{"compound": "Hf2Cr3Mn", "space_group": "R-3m, rhombohedral", "system": "+1.2% uniaxial deformation along [11-20]", "method": "PBEsol", "remark": "without LO-TO splitting", "highest optical phonon frequency at Γ [cm-1]": 359}
{"compound": "TiMo2Si2C5", "space_group": "R3m, rhombohedral", "system": "(0001) biaxial strain, ε∥ = +2%, ε⊥ = 0", "method": "r2SCAN", "remark": "without LO-TO splitting", "highest optical phonon frequency at Γ [cm-1]": 759}
{"compound": "Al4N3As", "space_group": "Pmm2, orthorhombic", "method": "PET-MAD-S 1.6 (machine-learned potential)", "remark": "without LO-TO splitting", "highest optical phonon frequency at Γ [cm-1]": 685}
{"compound": "TiO", "space_group": "P-6m2", "method": "HISS+SOC", "remark": "without LO-TO splitting", "highest optical phonon frequency at Γ [cm-1]": 564}
{"compound": "MoN", "space_group": "P63/mmc", "system": "+2.4% biaxial strain in the (11-20) plane, other dimensions held", "method": "SevenNet-0 (machine-learned potential)", "remark": "without LO-TO splitting", "highest optical phonon frequency at Γ [cm-1]": 454}
{"compound": "Pt2CuAl", "space_group": "P4/mmm, tetragonal", "method": "PET-OMAD-S (machine-learned potential)", "remark": "without LO-TO splitting", "highest optical phonon frequency at Γ [cm-1]": 260}
{"compound": "TaW5", "space_group": "Cmmm, orthorhombic", "system": "-2.4% uniaxial deformation along [001]", "method": "SevenNet-l3i5 (machine-learned potential)", "remark": "without LO-TO splitting", "highest optical phonon frequency at Γ [cm-1]": 196}
{"compound": "FeCu2Al4", "space_group": "I4/mmm, tetragonal", "method": "PBEsol", "remark": "without LO-TO splitting", "highest optical phonon frequency at Γ [cm-1]": 386}
{"compound": "Au3Cu", "space_group": "I4/mmm", "system": "+1.2% biaxial strain in the (100) plane", "method": "PBEsol", "remark": "without LO-TO splitting", "highest optical phonon frequency at Γ [cm-1]": 163}
{"compound": "InCu2Sn4", "space_group": "R-3m", "system": "on the lattice of AgCu2Sn4", "method": "PBEsol", "remark": "without LO-TO splitting", "highest optical phonon frequency at Γ [cm-1]": 180}
{"compound": "YCuMnGe2", "space_group": "I-4m2, tetragonal", "system": "-0.75% uniaxial deformation along [110]", "method": "PBEsol", "remark": "without LO-TO splitting", "highest optical phonon frequency at Γ [cm-1]": 271}
{"compound": "HfZrIn", "space_group": "P4/nmm", "system": "-1.2% biaxial strain in the (110) plane", "method": "r2SCAN", "remark": "without LO-TO splitting", "highest optical phonon frequency at Γ [cm-1]": 192}
{"compound": "InSbS3", "space_group": "Cmc21, orthorhombic", "system": "keeping the InAsS3 lattice", "method": "MACE-MPA-0+D3(BJ) (machine-learned potential)", "remark": "without LO-TO splitting", "highest optical phonon frequency at Γ [cm-1]": 327}
{"compound": "BaAu2Bi2", "space_group": "P21/m, monoclinic", "system": "keeping the BaAu2Sb2 lattice", "method": "PBEsol", "remark": "without LO-TO splitting", "highest optical phonon frequency at Γ [cm-1]": 151}
{"compound": "LuScInF7", "space_group": "Amm2, orthorhombic", "method": "PBEsol", "remark": "without LO-TO splitting", "highest optical phonon frequency at Γ [cm-1]": 520}
{"compound": "BaTiP2O8", "space_group": "P-3m1, trigonal", "method": "HSE06", "remark": "without LO-TO splitting", "highest optical phonon frequency at Γ [cm-1]": 1225}